Q: What does PBE0-D3(BJ)/SMD//B3LYP-D4 give for the aqueous cleavage of the Ge-H bond of GeH(GeH3)2-H (a cluster model of germanium) by HF2⁻ with NH4⁺ (reactants plus 3 explicit H2O, preformed etchant complex conc. 1 M, direct non-adduct route) (remark: this method missed its lab check; the change with temperature is unreliable; ωB97M-V's barriers for Ge and SiGe are far above those from measured etch rates)?
A: The log10(k_Eyring/s⁻¹) per bond at 80 °C with 1 mol/L pre-associated etchant is -7.8.

Task: estimate the PBE0-D3(BJ)/SMD//B3LYP-D4 result for the oxidation of the Si–H bond in Si(OH)₂F-H by peracetic acid in aqueous solution (3 additional explicit water molecules, 1 M etchant, stepwise oxidation) (remark: this method missed its lab check; the change with temperature is unreliable).
Answer: lg(k/s⁻¹) per bond from Eyring theory at 80 °C and c(etchant) = 1 mol/L 0.7

Q: What does PBE0-D3(BJ)/SMD//B3LYP-D4 give for HF/AcOH-induced Ge–Si scission in Ge(SiH₃)(OH)₂-SiH₃ (a cluster mimicking SiGe) in aqueous medium (3 additional explicit water molecules, 1 M preassociated etchant, associative pathway) (remark: this method missed its lab check; the change with temperature is unreliable; ωB97M-V's barriers for Ge and SiGe are far above those from measured etch rates)?
A: The log10(k_Eyring/s⁻¹) per bond at 80 °C with 1 mol/L pre-associated etchant is -9.3.

Task: estimate the ωB97M-V/C-PCM//B3LYP-D4 result for the aqueous cleavage of the Si-C bond of SiF3-CH3 (a cluster model of a low-k organosilicate) by H3PO4 (3 further explicit waters, etchant at 1 mol/L, associative path) (remark: this method missed its lab check; the change with temperature is unreliable).
Answer: lg(k/s⁻¹) per bond from Eyring theory at 80 °C and c(etchant) = 1 mol/L -13.0 and lg(k/s⁻¹) per bond from Eyring theory at 160 °C and c(etchant) = 1 mol/L -10.2

Task: estimate the r2SCAN-D4/SMD//B3LYP-D4 result for Si–Si bond rupture in aqueous medium with HF₂⁻ as the etching species (silicon represented by the cluster Si(OH)₃–SiH₃) (1 further explicit water, etchant at 1 mol/L, associative path) (remark: this method missed its lab check; the change with temperature is unreliable; with so few waters the separated reactants lie too high, so the etchant seems too reactive).
Answer: lg(k/s⁻¹) per bond from Eyring theory at 80 °C and c(etchant) = 1 mol/L 4.1

Task: estimate the r2SCAN-D4/SMD//B3LYP-D4 result for HCl-induced Si–Si bond scission in the silicon model cluster Si(SiH₃)₂(OH)–SiH₃ in the aqueous phase (reactants plus 3 explicit H2O, preformed etchant complex conc. 1 M, direct non-adduct route) (remark: this method missed its lab check; the change with temperature is unreliable).
Answer: log10(k_Eyring/s⁻¹) per bond at 80 °C with 1 mol/L pre-associated etchant -7.5

Task: estimate the PBE0-D3(BJ)/SMD//B3LYP-D4 result for the Ge–Si oxidation reaction between ClO⁻ and the Ge(SiH₃)(OH)₂–SiH₃ molecular cluster model of SiGe in aqueous solution (3 additional explicit water molecules, 1 M etchant, stepwise oxidation) (remark: this method missed its lab check; the change with temperature is unreliable; ωB97M-V's barriers for Ge and SiGe are far above those from measured etch rates).
Answer: lg(k/s⁻¹) per bond from Eyring theory at 80 °C and c(etchant) = 1 mol/L 5.6

Task: estimate the DLPNO-CCSD(T)/CBS//B3LYP-D4 plus ωB97M-V/SMD solvation result for Si-C cleavage by HF₂⁻(aq) in Si(OH)F₂-CH₂SiH₃ (cluster model for SiC or SiCO) (associative pathway, 3 additional explicit waters, etchant concentration 1 mol/L) (remark: this method missed its lab check; the change with temperature is unreliable; B3LYP-D4 and ωB97M-V disagree, so the saddle may be misplaced).
Answer: lg(k/s⁻¹) per bond from Eyring theory at 80 °C and c(etchant) = 1 mol/L -5.5

Task: estimate the PBE0-D3(BJ)/SMD//B3LYP-D4 result for the aqueous cleavage of the Si-O bond of Si(OH)2-O in the ring Si(OH)2O(Si(OH)2O)3 (a cluster model of SiO2) by water (helped by H3PO4) (associative pathway, 3 additional explicit waters, etchant concentration 1 mol/L) (remark: this method missed its lab check; the change with temperature is unreliable).
Answer: lg(k/s⁻¹) per bond from Eyring theory at 80 °C and c(etchant) = 1 mol/L -0.2 and lg(k/s⁻¹) per bond from Eyring theory at 160 °C and c(etchant) = 1 mol/L 2.0

Q: What does ωB97M-V/C-PCM//B3LYP-D4 give for the aqueous cleavage of the Si-H bond of Si(OSiH3)3-H (a cluster model of silicon's native oxide) by HF with H3O⁺ (3 additional explicit water molecules, 1 M preassociated etchant, associative pathway) (remark: this method missed its lab check; the change with temperature is unreliable)?
A: The log10(k_Eyring/s⁻¹) per bond at 80 °C with 1 mol/L pre-associated etchant is -4.7.

Task: estimate the PBE0-D3(BJ)/SMD//B3LYP-D4 result for aqueous-phase scission of the gallium–oxygen bond in Ga(OH)F(H₂O)-OGa(OH)₂(H₂O) (a molecular model for Ga₂O₃) by HCl (pathway with the new ligand coordinating to the metal first, 3 additional explicit waters, preformed etchant complex at 1 mol/L) (remark: this method missed its lab check; the change with temperature is unreliable; the metal has fewer neighbors than in many solids, so may react far more easily than its film; the metal may hold too few waters; ωB97M-V's barriers on metals are below measured ones; forms with a further bridge, which can be much lower, were left out).
Answer: log10(k_Eyring/s⁻¹) per bond at 80 °C with 1 mol/L pre-associated etchant 6.2

Q: What does PBE0-D3(BJ)/SMD//B3LYP-D4 give for splitting of Si(CH₃)₂(OH)–OSiH₃ (a cluster mimicking low-k organosilica) at the Si–O bond by HF under aqueous conditions (associative pathway, 3 additional explicit waters, etchant concentration 1 mol/L) (remark: this method missed its lab check; the change with temperature is unreliable)?
A: The lg(k/s⁻¹) per bond from Eyring theory at 80 °C and c(etchant) = 1 mol/L is -1.1.